* nitrogen-on-oxygen substitutional defect in InGaZnO4 (amorphous), O site with d(O–Ga) = 1.89 Å, d(O–Zn) = 2.02 Å, d(O–In) = 2.18 Å in the defect-free cell: HSE06 (relaxed in HSE06) (remark: a learned potential made the glass; not checked against measurements, and a related check on crystals missed; one site in one model) trap depth Ec − Et (+1/0) 1.35 eV, trap depth Ec − Et (0/-1) 0.93 eV, trap level Et − Ev (+1/-1) 1.37 eV, trap level Et − Ev (+1/0) 1.17 eV, trap level Et − Ev (0/-1) 1.58 eV
* substitutional N at the O site in a-InGaZnO with In:Ga:Zn = 1:1:4, O site, original bond lengths 1.82 Å (Ga), 1.90 Å (Zn), 1.94 Å (Zn): hybrid DFT (HSE06) (remark: a learned potential made the glass; not checked against measurements, and a related check on crystals missed; a single hole may be bound too weakly; one site in one model) trap depth Ec − Et (+1/0) 0.89 eV, trap depth Ec − Et (0/-1) 0.53 eV, trap level Et − Ev (+1/0) 1.50 eV, trap level Et − Ev (0/-1) 1.85 eV
* oxygen interstitial (O_i) in amorphous In-Ga oxide with In:Ga = 1:5, at a site where it relaxes in charge state 0 to a peroxide ion, with O–Ga bonds of 1.99 and 2.07 Å on one O and 1.88 and 2.34 Å on the other: hybrid DFT (HSE06) (remark: a learned potential made the glass; not checked against measurements, and a related check on crystals missed; a single hole may be bound too weakly; one site in one model; a lower form of another sort isn't counted) trap depth Ec − Et (0/-1) 1.69 eV, trap depth Ec − Et (-1/-2) 2.22 eV, trap level Et − Ev (0/-1) 1.46 eV, trap level Et − Ev (-1/-2) 0.93 eV
* F on O's site in amorphous In-Ga-Zn oxide (In:Ga:Zn = 2:1:1), at an O site originally bonded to Ga at 1.83 Å, Ga at 1.84 Å, Zn at 2.03 Å: DD-PBE0 (remark: a learned potential made the glass; not checked against measurements; one site in one model; includes a lasting rearrangement of the glass) trap depth Ec − Et (+1/-1) -0.53 eV
* substitutional N at the O site in a-InGaZnO with In:Ga:Zn = 3:1:1, O site, original bond lengths 1.92 Å (Zn), 2.06 Å (In), 2.08 Å (In): HISS (remark: a learned potential made the glass; not checked against measurements, and a related check on crystals missed; one site in one model) trap depth Ec − Et (+1/-1) 1.00 eV, trap level Et − Ev (+1/-1) 2.03 eV
* substitutional N at the O site in a-InGaZnO with In:Ga:Zn = 2:1:2, O site, first coordination shell in the undefected structure: 2 Ga (1.82, 1.85 Å) + 1 Zn (1.98 Å): HSE06 (relaxed in HSE06) (remark: a learned potential made the glass; not checked against measurements, and a related check on crystals missed; one site in one model) trap depth Ec − Et (+1/0) 0.69 eV, trap depth Ec − Et (0/-1) 0.67 eV, trap level Et − Ev (+1/-1) 1.66 eV, trap level Et − Ev (+1/0) 1.65 eV, trap level Et − Ev (0/-1) 1.67 eV
* oxygen vacancy in amorphous indium–gallium–zinc oxide (In:Ga:Zn atomic ratio 2:1:3), 162-atom supercell, sample 4: DFT (r2SCAN) (remark: a learned potential made the glass; not checked against measurements; the RPA puts such levels lower in energy; corrected for the glass's own relaxation) thermodynamic (+2/0) level measured downwards from the conduction band minimum, with the site optimized separately for each charge state -0.68 eV
* Cl-for-O substitution in amorphous Ga-Zn oxide with 1 Ga to every 5 Zn, O site originally coordinated by four Zn atoms at 1.82, 2.05, 2.12 and 2.18 Å: DFT (r2SCAN) (remark: a learned potential made the glass; not checked against measurements; one site in one model; in a larger cell the conduction band may take its electrons) trap depth Ec − Et (+1/-1) -0.44 eV